crystal  space group  functional  remark  result
CaIn2O2Cl4  C2/m  r2SCAN meta-GGA  -  hole mass in the heaviest direction 12.79 mₑ; holes' distance to the next band at their edge 0.11 eV; electrons' least distance to the next band, among the states near their edge 1.68 eV; holes' least distance to the next band, among the states near their edge 0.00 eV
alpha-Ga2O3  R-3c  r2SCAN+rVV10  -  hole mass in the heaviest direction 1.98 mₑ; holes' distance to the next band at their edge 0.22 eV; electrons' least distance to the next band, among the states near their edge 3.89 eV; holes' least distance to the next band, among the states near their edge 0.06 eV
rhombohedral Na2PbF6  R-3  r2SCAN+rVV10  -  hole mass in the heaviest direction 21.95 mₑ; holes' distance to the next band at their edge 0.04 eV; electrons' least distance to the next band, among the states near their edge 5.00 eV; holes' least distance to the next band, among the states near their edge 0.00 eV
rhombohedral TlInF6  R-3  r2SCAN+rVV10  -  hole mass in the heaviest direction 3.84 mₑ; holes' distance to the next band at their edge 0.00 eV; electrons' least distance to the next band, among the states near their edge 5.00 eV; holes' least distance to the next band, among the states near their edge 0.00 eV
rhombohedral YGaF6  R-3  r2SCAN+rVV10  -  hole mass in the heaviest direction 12.21 mₑ; holes' distance to the next band at their edge 0.10 eV; electrons' least distance to the next band, among the states near their edge 1.60 eV; holes' least distance to the next band, among the states near their edge 0.00 eV; distance from the electrons' edge to the other spin's 0.00 eV; distance from the holes' edge to the other spin's 0.00 eV
orthorhombic SbO(AsO4)  P212121  r2SCAN+rVV10  or more  hole mass in the heaviest direction 50 mₑ
trigonal PbSb2O6  P-31m  r2SCAN+rVV10  -  hole mass in the heaviest direction 0.91 mₑ; holes' distance to the next band at their edge 1.63 eV; electrons' least distance to the next band, among the states near their edge 2.82 eV; holes' least distance to the next band, among the states near their edge 1.44 eV